First-principles data

GeSbTe3 [R3m] by Ziman's formula (on r²SCAN's electron-phonon coupling, with PBEsol's spin-orbit correction) → rise of the phonon-limited resistivity with temperature at 300 K in r2SCAN, with any correction for spin-orbit coupling 0.341 % per K
triclinic TaZnO3 [P-1, #2], (100) slab by r²SCAN → surface energy 0.74 J/m²
triclinic strontium pyrovanadate by r²SCAN (remark: without LO-TO splitting) → top optical phonon 948 cm⁻¹
KScGe2O6 [C2/c], wavelength: 589 by HSE06 with independent particles → absorption coefficient at 589 nm on HSE06's bands 0 per μm, electronic permittivity by independent particles on HSE06's bands 2.99, Abbe number on HSE06's bands 50.6